Calculated properties

transition-state theory on PBEsol predicts that a single Ni adatom on two layers of pseudomorphic Ni on Cu(100) (remark: not checked against measurements; the added element's arrangement is assumed) has a rate per path of hopping in the easiest direction (25 °C) of 0.051 s⁻¹, a rate per path of hopping in the easiest direction (100 °C) of 31 s⁻¹, a rate per path of hopping in the easiest direction (250 °C) of 46000 s⁻¹ and a rate per path of hopping in the easiest direction (400 °C) of 2.6e+06 s⁻¹.

transition-state theory on RPBE predicts that a single Ru adatom on the Co(0001) surface whose outermost layer is one-quarter Mn (remark: not checked against measurements; the program warned about an electronic state; functionals disagree on its spin; the added element's arrangement is assumed) has a rate per path of hopping in the easiest direction (25 °C) of 4.8 s⁻¹, a rate per path of hopping in the easiest direction (100 °C) of 1100 s⁻¹, a rate per path of hopping in the easiest direction (250 °C) of 580000 s⁻¹ and a rate per path of hopping in the easiest direction (400 °C) of 1.8e+07 s⁻¹.

transition-state theory on r2SCAN+rVV10 with PBEsol's prefactor predicts that one adsorbed Ir atom on a (111)-oriented Rh substrate compressed by 1.5% along both in-plane directions (remark: not checked against measurements; functionals disagree on its spin; the slab's magnetism may be an artefact) has a rate per path of hopping in the easiest direction (25 °C) of 2.6e+09 s⁻¹, a rate per path of hopping in the easiest direction (100 °C) of 9.6e+09 s⁻¹ and a rate per path of hopping in the easiest direction (250 °C) of 4.3e+10 s⁻¹.

transition-state theory on RPBE with r2SCAN+rVV10's prefactor gives an individual Si atom on the (0001) surface of Ru (remark: the same calculation in r2SCAN+rVV10 missed its lab check on barriers) a rate per path of hopping in the easiest direction (25 °C) of 1.7e+07 s⁻¹, a rate per path of hopping in the easiest direction (100 °C) of 2.2e+08 s⁻¹, a rate per path of hopping in the easiest direction (250 °C) of 4.1e+09 s⁻¹ and a rate per path of hopping in the easiest direction (400 °C) of 2e+10 s⁻¹.

transition-state theory on r2SCAN+rVV10 predicts that a single Ru adatom on the Ta(110) surface whose outermost layer is one-quarter Al (remark: not checked against measurements; the added element's arrangement is assumed) has a rate per path of hopping in the easiest direction (25 °C) of 7e-08 s⁻¹, a rate per path of hopping in the easiest direction (100 °C) of 0.00063 s⁻¹, a rate per path of hopping in the easiest direction (250 °C) of 21 s⁻¹ and a rate per path of hopping in the easiest direction (400 °C) of 6500 s⁻¹.

transition-state theory on PBEsol with r2SCAN+rVV10's prefactor gives a Mo self-adatom on Mo(110) with 25 at.% Ga in the outermost layer (remark: not checked against measurements; the added element's arrangement is assumed) a rate per path of hopping in the easiest direction (25 °C) of 3.3e-10 s⁻¹, a rate per path of hopping in the easiest direction (100 °C) of 8.5e-06 s⁻¹, a rate per path of hopping in the easiest direction (250 °C) of 0.89 s⁻¹ and a rate per path of hopping in the easiest direction (400 °C) of 540 s⁻¹.

transition-state theory on PBEsol with r2SCAN+rVV10's prefactor predicts that a single Cu adatom on one layer of pseudomorphic Mo on W(110) (remark: not checked against measurements; the added element's arrangement is assumed) has a rate per path of hopping in the easiest direction (25 °C) of 3.4e+07 s⁻¹, a rate per path of hopping in the easiest direction (100 °C) of 2.6e+08 s⁻¹, a rate per path of hopping in the easiest direction (250 °C) of 2.7e+09 s⁻¹ and a rate per path of hopping in the easiest direction (400 °C) of 9.9e+09 s⁻¹.

transition-state theory on RPBE with rev-vdW-DF2's prefactor predicts that a single Pt adatom on bare TiN(111), ending in Ti (remark: the same calculation in r2SCAN+rVV10 missed its lab check on barriers; the program warned about an electronic state; the slab's magnetism may be an artefact) has a rate per path of hopping in the easiest direction (25 °C) of 1.6e+08 s⁻¹, a rate per path of hopping in the easiest direction (100 °C) of 9.8e+08 s⁻¹, a rate per path of hopping in the easiest direction (250 °C) of 7.9e+09 s⁻¹ and a rate per path of hopping in the easiest direction (400 °C) of 2.5e+10 s⁻¹.

transition-state theory on r2SCAN+rVV10 predicts that a single W adatom on monolayer h-BN (remark: this method missed its lab check on barriers; the search for paths was incomplete; the prefactor is assumed, and may be tenfold off; only a scale, as the barrier is under 3 kT) has a rate per path of hopping in the easiest direction (25 °C) of 3.5e+12 s⁻¹, a rate per path of hopping in the easiest direction (100 °C) of 4.9e+12 s⁻¹, a rate per path of hopping in the easiest direction (250 °C) of 7.8e+12 s⁻¹ and a rate per path of hopping in the easiest direction (400 °C) of 1.1e+13 s⁻¹.

transition-state theory on RPBE with r2SCAN+rVV10's prefactor predicts that a single Mo adatom on a single pseudomorphic layer of Rh on Ir(111) (remark: not checked against measurements; the added element's arrangement is assumed) has a rate per path of hopping in the easiest direction (25 °C) of 37000 s⁻¹, a rate per path of hopping in the easiest direction (100 °C) of 1.5e+06 s⁻¹, a rate per path of hopping in the easiest direction (250 °C) of 9.8e+07 s⁻¹ and a rate per path of hopping in the easiest direction (400 °C) of 1e+09 s⁻¹.

transition-state theory on RPBE with r2SCAN+rVV10's prefactor gives a single Cu adatom on Pt(111) (remark: the same calculation in r2SCAN+rVV10 missed its lab check on barriers) a rate per path of hopping in the easiest direction (25 °C) of 4.2e+09 s⁻¹, a rate per path of hopping in the easiest direction (100 °C) of 1.5e+10 s⁻¹ and a rate per path of hopping in the easiest direction (250 °C) of 6.6e+10 s⁻¹.

transition-state theory on RPBE with rev-vdW-DF2's prefactor gives a single F adatom on bare θ-TaN(0001), ending in Ta (remark: the same calculation in r2SCAN+rVV10 missed its lab check on barriers) a rate per path of hopping in the easiest direction (25 °C) of 2.2e+06 s⁻¹, a rate per path of hopping in the easiest direction (100 °C) of 4.3e+07 s⁻¹, a rate per path of hopping in the easiest direction (250 °C) of 1.3e+09 s⁻¹ and a rate per path of hopping in the easiest direction (400 °C) of 8.6e+09 s⁻¹.

transition-state theory on r2SCAN+rVV10 with rev-vdW-DF2's prefactor gives a single Ti adatom on clean tetragonal W2N(001) (β-Mo2N structure) (remark: this method missed its lab check on barriers; the adatom is metastable, as it's lower once it enters or rearranges the surface; the slab's magnetism may be an artefact; the surface is metastable, as it has a lower form) a rate per path of hopping in the easiest direction (25 °C) of 9e-05 s⁻¹, a rate per path of hopping in the easiest direction (100 °C) of 0.18 s⁻¹, a rate per path of hopping in the easiest direction (250 °C) of 1000 s⁻¹ and a rate per path of hopping in the easiest direction (400 °C) of 130000 s⁻¹.

transition-state theory on r2SCAN+rVV10 with PBEsol's prefactor gives an individual Cu atom on the (110) surface of Pd (remark: this method missed its lab check on barriers; the slab's magnetism may be an artefact) a rate per path of hopping in the easiest direction (25 °C) of 550000 s⁻¹, a rate per path of hopping in the easiest direction (100 °C) of 1.2e+07 s⁻¹, a rate per path of hopping in the easiest direction (250 °C) of 4.1e+08 s⁻¹ and a rate per path of hopping in the easiest direction (400 °C) of 2.9e+09 s⁻¹.

transition-state theory on HSE06//r2SCAN+rVV10 predicts that a single Cl atom adsorbed on monolayer MoS2 (remark: the same calculation in r2SCAN+rVV10 missed its lab check on barriers; the prefactor is assumed, and may be tenfold off) has a rate per path of hopping in the easiest direction (25 °C) of 1.8e+07 s⁻¹, a rate per path of hopping in the easiest direction (100 °C) of 2.9e+08 s⁻¹, a rate per path of hopping in the easiest direction (250 °C) of 7.5e+09 s⁻¹ and a rate per path of hopping in the easiest direction (400 °C) of 4.9e+10 s⁻¹.

transition-state theory on rev-vdW-DF2 with r2SCAN+rVV10's prefactor predicts that a W adatom on bare AlN(10-10) (remark: the same calculation in r2SCAN+rVV10 missed its lab check on barriers; assumes that the spin changes freely along the path) has a rate per path of hopping in the easiest direction (25 °C) of 2300 s⁻¹, a rate per path of hopping in the easiest direction (100 °C) of 160000 s⁻¹, a rate per path of hopping in the easiest direction (250 °C) of 2e+07 s⁻¹ and a rate per path of hopping in the easiest direction (400 °C) of 2.9e+08 s⁻¹.

transition-state theory on r2SCAN+rVV10 predicts that an individual Ir atom on the (111) surface of Al (remark: this method missed its lab check on barriers; the adatom is metastable, as it's lower once it enters or rearranges the surface; the prefactor is assumed, and may be tenfold off) has a rate per path of hopping in the easiest direction (25 °C) of 4.1e+09 s⁻¹, a rate per path of hopping in the easiest direction (100 °C) of 2.2e+10 s⁻¹, a rate per path of hopping in the easiest direction (250 °C) of 1.7e+11 s⁻¹ and a rate per path of hopping in the easiest direction (400 °C) of 5.5e+11 s⁻¹.

transition-state theory on rev-vdW-DF2 with r2SCAN+rVV10's prefactor gives a single F adatom on graphene (remark: the same calculation in r2SCAN+rVV10 missed its lab check on barriers) a rate per path of hopping in the easiest direction (25 °C) of 6.3e+09 s⁻¹, a rate per path of hopping in the easiest direction (100 °C) of 3.7e+10 s⁻¹, a rate per path of hopping in the easiest direction (250 °C) of 2.9e+11 s⁻¹ and a rate per path of hopping in the easiest direction (400 °C) of 9e+11 s⁻¹.

transition-state theory on PBEsol with r2SCAN+rVV10's prefactor predicts that a single W adatom on bare α-Al2O3(0001) (remark: the same calculation in r2SCAN+rVV10 missed its lab check on barriers; assumes that the spin changes freely along the path) has a rate per path of hopping in the easiest direction (25 °C) of 1.8e-05 s⁻¹, a rate per path of hopping in the easiest direction (100 °C) of 0.058 s⁻¹, a rate per path of hopping in the easiest direction (250 °C) of 590 s⁻¹ and a rate per path of hopping in the easiest direction (400 °C) of 97000 s⁻¹.